diantimony tritelluride, two-dimensional (2D) nanosheet | HSE06 | electron affinity χ 4.09 eV